Simulation summary

| formula | symmetry | case | method | remark | result |
|---|---|---|---|---|---|
| ordered Sc0.6In0.2Ga0.2N | Imm2, #44 | (001) plane strained biaxially by -1.5% | DFT-HSE06 | - | computed band-gap energy 2.01 eV |
| NbVO4 | P21/m, #11 | - | SCAN | - | max. atomic spin moment m_s 1.616 Bohr magnetons |
| GaCdNi4Ti2 | P4/mmm, #123 | - | DFT-PBEsol | - | heat of formation -0.28 eV atom⁻¹ |
| Cs3SbO4 | Imm2, #44 | - | PBEsol+D3 | - | conduction-band effective mass 0.40 m0 |
| C2H6Hg2O6S2 | C2/c | at 3 GPa | r²SCAN+D3(BJ) | - | a 14.26 Å; unit-cell edge length b 7.988 Å; lattice parameter c 8.621 Å; ρ 4.915 g/cm^3; average nearest-neighbor distance ⟨d_NN⟩ 1.384 Å; distance from mercury to the closest atom in its first coordination shell 2.254 Å |
| ZnAu5Ba | I-4m2, #119 | - | MACE-MPA-0 (machine-learned potential) | without LO-TO splitting | highest phonon wavenumber at q = 0 (without LO–TO splitting) 148 cm⁻¹ |
| SnAsSe2 | P21/m, #11 | - | SevenNet-l3i5 (machine-learned potential) | - | volume per atom 27.3 Å^3/atom |
| PtTa | Pmma, #51 | - | LDA (VWN) | - | electronic density of states near the Fermi level (within about 0.2 eV) 0.804 states/eV per atom; mean Fermi velocity ⟨v_F⟩ 3.987 10⁵ m/s |
| Al4Ni5W | P4/mmm, #123 | (001) biaxial strain, ε_∥ = +3%, ε_⊥ = 0 | DFT-HSE06 | - | electronic density of states near the Fermi level (within about 0.2 eV) 0.440 states/eV per atom; strain energy 25.58 meV/atom; half-trace of the in-plane stress tensor (compression negative) 10.66 GPa |
| TaHf2S5Te | P3m1, #156 | (0001) plane strained biaxially by +0.8% | rMS-RPBEl | - | electronic density of states near the Fermi level (within about 0.2 eV) 0.359 states/eV per atom |
| Sn4Ni | P3121, #152 | - | BEEF-vdW | - | electronic density of states near the Fermi level (within about 0.4 eV) 0.449 states/eV per atom |
| Al4AgMgBa2 | C2/m, #12 | ε_[010] = +1.6%, uniaxial | DFT-HSE06 | doubtful | strain energy 1.334 meV/atom |
| ZnFe2Si | P4/mmm, #123 | ε_[001] = +1.5%, uniaxial | TM | - | volume per atom 11.0 Å^3/atom |
| Zn2PtO4 | Imma | Imma order with 46% unlike pairs | DFT-r2SCAN | - | ρ 8.110 g/cm^3; average nearest-neighbor distance ⟨d_NN⟩ 1.958 Å; a 6.403 Å; unit-cell edge length b 6.472 Å; lattice parameter c 7.706 Å |
| Ga4NAs3 | Cm, #8 | - | GFN1-xTB (tight binding) | - | volume per atom 20.8 Å^3/atom |
| ordered SrMg0.25Zn0.75 | I4/mmm, #139 | - | AM05 | doubtful: it includes the strain energy of another functional's geometry | E − E(P4/mmm ordering) -3.202 meV/atom |